Formula & Space group & Case & Theory & Remark & Defect formation energy [eV] \\
\hline
SnGe₁₁ & P31m & neutral Ge monovacancy (site 3 of 5), Ge-rich environment, 36 atoms per supercell & DFT-PBEsol & - & 1.85 \\
SrCa3Mg4 & P4/mmm & neutral Sr-on-Mg antisite, 32-atom cell, from the pure elements & OFR2 & doubtful: it includes the strain energy of another functional's geometry & 0.55 \\
Sc10Ge4N3 & I4/mmm & neutral N vacancy (site 1 of 2), 34-atom cell, from the pure elements & PET-OMat-S (machine-learned potential) & - & 4.38 \\
LaIrZn & Pnma & neutral La-on-Ir antisite, 24-atom cell, from the pure elements & SevenNet-l3i5 (machine-learned potential) & - & 2.55 \\
Al₂Ga₃N₂As₃ & Cm & neutral Ga monovacancy (site 3 of 3), vs. pure elements, 40 atoms/cell & DFT-PBEsol & - & 1.95 \\
ordered ZnS₀.₁₂₅Se₀.₈₇₅ & Cm & neutral Se monovacancy (site 3 of 5), vs. pure elements, 32 atoms/cell & r²SCAN+SOC & doubtful: it includes the strain energy of another functional's geometry & 3.94 \\
Ga4Se3S & Pmn21 & neutral Ga vacancy (site 4 of 4), 32-atom cell, from the pure elements & MACE-MPA-0+D3(BJ) (machine-learned potential) & - & 2.39 \\
ordered Sn₀.₇₅Ge₀.₂₅O₂ & Immm & neutral Ge-on-Sn antisite (site 1 of 2), vs. pure elements, 24 atoms/cell & DFT-HSE06 & doubtful: it includes the strain energy of another functional's geometry & 0.60 \\
Pd₁₄MnW & P4/mmm & neutral Pd monovacancy (site 4 of 5), vs. pure elements, 32 atoms/cell & DFT-r2SCAN & - & 1.35 \\
Zr₂Hf₂O & P4/mmm & neutral Hf monovacancy (12-fold site), vs. pure elements, 40 atoms/cell & rev-vdW-DF2 & doubtful: it includes the strain energy of another functional's geometry & 2.95 \\
NbTa₂CN₂ & Cm & neutral N monovacancy (next to 4 Nb and 2 Ta), vs. pure elements, 36 atoms/cell & r²SCAN+SOC & doubtful: it includes the strain energy of another functional's geometry & 4.09 \\
PtCaAs & P6̄m2 & neutral As monovacancy, vs. pure elements, 24 atoms/cell & DFT-r2SCAN & - & 3.04 \\
Cu₃Pd₄Pt & Pmma & neutral Pd-on-Pt antisite, vs. pure elements, 32 atoms/cell & DFT-PBEsol & - & 0.10 \\
LuKO₂ & R3̄m & neutral O monovacancy, vs. pure elements, 28 atoms/cell & DFT (LDA) & doubtful: it includes the strain energy of another functional's geometry & 7.13 \\
Fe₇Hf₂ & C2/m & neutral interstitial O, Hf-rich environment, 36 atoms per supercell & DFT-PBEsol & - & -2.85 \\
dittmarite-type KH₂CoPO₅ & - & neutral P-on-Co antisite, vs. pure elements, 40 atoms/cell & r²SCAN+rVV10 & doubtful: it includes the strain energy of another functional's geometry & 2.28 \\
Al₅CoY & P4/mmm & neutral Y monovacancy, vs. pure elements, 28 atoms/cell & DFT-r2SCAN & - & 3.03 \\
AlRb₃F₆ & I4/m & neutral interstitial Cu, vs. pure elements, 30 atoms/cell & DFT (LDA) & doubtful: it includes the strain energy of another functional's geometry & 4.27 \\
MgHf4N5 & I4/m & neutral N interstitial, 30-atom cell, from the pure elements & SG4 & doubtful: it includes the strain energy of another functional's geometry & 3.29 \\
Ca₂AsH & Cmcm & neutral As monovacancy, vs. pure elements, 32 atoms/cell & PBEsol+D3(BJ) & doubtful: it includes the strain energy of another functional's geometry & 4.10 \\
Hf5C3Sn2 & P-1 & neutral C vacancy (site 1 of 2), 30-atom cell, from the pure elements & DFT-r2SCAN & - & 3.53 \\
Ga8PAs4Sb3 & Cm & neutral As vacancy (site 4 of 4), 32-atom cell, from the pure elements & r²SCAN+D3(BJ) & - & 3.31 \\
VSrP₂O₈ & C2/m & neutral O monovacancy (site 3 of 3), vs. pure elements, 48 atoms/cell & DFT-r2SCAN & - & 4.71 \\
ZrMg₁₄Ca & P4/mmm & neutral interstitial O, vs. pure elements, 32 atoms/cell & DFT-r2SCAN & - & -4.59 \\
CuAu₆ & P4/mmm & neutral Au monovacancy (12-fold site), Cu-rich environment, 28 atoms per supercell & DFT-HSE06 & doubtful: it includes the strain energy of another functional's geometry & 0.56 \\
Hf2ZrW3C6 & C2/m & neutral W vacancy (site 2 of 2), 24-atom cell, from the pure elements & r²SCAN+SOC & doubtful: it includes the strain energy of another functional's geometry & 3.52 \\
Ca3Mg7Zn2 & C2/m & neutral Mg vacancy (6-fold site), 36-atom cell, from the pure elements & DFT-HSE06 & doubtful: it includes the strain energy of another functional's geometry & 0.99 \\
ordered Ga₂Se₁.₅Te₁.₅ & Cm & neutral Se monovacancy (site 2 of 3), vs. pure elements, 30 atoms/cell & MS1 & doubtful: it includes the strain energy of another functional's geometry & 2.12 \\
In₄Ir₂Y₅ & Pbam & neutral In-on-Ir antisite, vs. pure elements, 44 atoms/cell & r²SCAN+SOC & doubtful: it includes the strain energy of another functional's geometry & 0.99 \\
ordered Hf₀.₅Zr₀.₅Ga₃ & P4/mmm & neutral Hf-on-Ga antisite (next to 8 Ga and 4 Zr), vs. pure elements, 32 atoms/cell & PET-OMAD-S (machine-learned potential) & - & 0.18 \\
ordered GaP₀.₈₇₅As₀.₁₂₅ & P1 & neutral Ga monovacancy (site 5 of 8), vs. pure elements, 32 atoms/cell & SevenNet-l3i5+D3(BJ) (machine-learned potential) & - & 3.05 \\
MoW₃Se₂Te₆ & P3m1 & neutral interstitial He, vs. pure elements, 36 atoms/cell & LAK & doubtful: it includes the strain energy of another functional's geometry & 0.81 \\